When interstitial Cu near the interface of amorphous Al2O3 on amorphous InGaZn4O7 (1.8 Å into the amorphous Al2O3 from interface 1, bonded to 4 O at charge +3, bonded to 4 O at charge +1) is calculated with HISS (remark: one site in one model; not converged with the cell's size; the same calculation in HSE06 missed its lab check), the Fermi level above the amorphous InGaZn4O7 VBM at which charge states +2 and +1 have equal formation energy is 2.66 eV.
We ran r²SCAN on V_Zn near the a-HfO2/a-InGaZn4O7 interface (2.2 Å into the amorphous InGaZn4O7 from interface 1) (remark: one site in one model; a metastable level in HSE06; the glass itself may hold the carrier; the defect moves or rebonds away from this site; includes a wider rearrangement of the stack; a lower state of another sort isn't counted; the same calculation in HSE06 missed its lab check) and found that its Fermi level above the amorphous InGaZn4O7 VBM at which charge states +1 and 0 have equal formation energy is 0.54 eV.